Computed values

InZn (space group P63/mmc, No. 194) was studied in r²SCAN, where its small-sphere absorption in water over the 400–700 nm range equals 5.7 μm²/μm³ and its small-sphere absorption in water over the 700–1350 nm range equals 1.6 μm²/μm³.
Within r²SCAN, LaAlMoO6 (space group P312) is found to have an E(VB) − E(VB−1) of 0.09 eV.
Within r²SCAN, Al6PdSr2Zn (space group R-3, No. 148) is found to have an electronic DOS at the Fermi energy of 0.20 per eV per atom.
Within r²SCAN+rVV10, CaLa2Te3 (space group P-3m1) is found to have a Ca 3d PDOS at EF (states/eV/Ca atom) of 0.22, a La 5d PDOS at EF (states/eV/La atom) of 0.92, a La 4f PDOS at EF (states/eV/La atom) of 0.21, a Te 5s PDOS at EF (states/eV/Te atom) of 0.002 and a Te 5p PDOS at EF (states/eV/Te atom) of 0.046.
Bi3S6Sc (space group P21/m, No. 11) was studied in r²SCAN+rVV10, where its minimum bismuth–sulfur bond distance d_min equals 2.62 Å and its minimum scandium–sulfur bond distance d_min equals 2.67 Å.
Ir2Tm (space group Fd-3m, No. 227) was studied in r²SCAN, where its interband contribution to ε2 at 3 eV equals 15 and its interband contribution to ε2 at 5 eV equals 6.6.
Within r²SCAN, Y2GeS (space group R-3m) (remark: metallic, and in good metals electrons carry most of the heat) is found to have a B/G of 1.56, a longitudinal wave velocity of 5.28 km s⁻¹, a S-wave velocity VS of 3.10 km s⁻¹, a Debye sound velocity vD of 3.44 km s⁻¹, a θ_Debye of 357 K and a minimum lattice thermal conductivity of 0.78 W/(m·K).
Sr2CuTaO6 (space group Fm-3m) was studied in r²SCAN, where its mean Cu spin magnetic moment including the spin polarization it induces equals 1.75 μB.